the 180-degree domain wall lying in (010) in ferroelectric Pca21 Zr0.806Ti0.194O2 (with the tetragonal pattern kept and the polar layers in register, one random arrangement of 216 sites) was studied in r2SCAN on r2SCAN+rVV10 geometries (remark: not checked against measurements; the walls aren't all flat), where its domain wall energy equals 55 mJ/m².